DFT results

Formula; Symmetry; Case; Method; Remark; Net magnetic moment [μB/atom]
LiFeCl4; Cmmm; -; DFT-HSE06; -; 0.00
TiCu2; Fd-3m; -; DFT-PBEsol; -; 0.56
Nd3SrN; Pm-3m; -; DFT-HSE06; doubtful: the cells may be in different spin or electronic states, so their differences needn't come from the stated change; 2.36
MnPtO4; I4_1md; -; DFT-r2SCAN; -; 0.00
MnFe2Co3; P4/mmm; -; BLYP; -; 2.28
Ta3Ni; Pm-3n; on the lattice of Ta3Pd; r²SCAN+rVV10; -; 0.00
Ba4ZnCuO6; C2/m; -; optB86b-vdW; -; 0.08
FeCu2Zn4; I4/mmm; -; DFT (LDA); doubtful: the run may have ended in a false, metastable or unconverged electronic or spin state; 0.00
NiWO4; P2/c; +1% biaxial strain in the (001) plane; DFT-r2SCAN; not the ground state; 0.33
Mg2Co3Ga; R-3m; +2% biaxial strain in the (0001) plane, other dimensions held; LDA (VWN); -; 0.58
B2 CoSi; -; -; DFT-PBEsol; -; 0.25
Pd2Co3; I4/mmm; -; DFT-PBEsol; -; 1.17
Na2AuCoO4; Cm; +1.5% biaxial strain in the (100) plane, other dimensions held; WC; -; 0.00
CdI2-type VI2; -; -; PBEsol+SOC; -; 1.00
Mn2Ga2S5; P-3m1; -; DFT-r2SCAN; not the ground state; 1.11
Ta2CrCo; Fm-3m; on the lattice of Ta2CrRu; DFT-r2SCAN; -; 0.27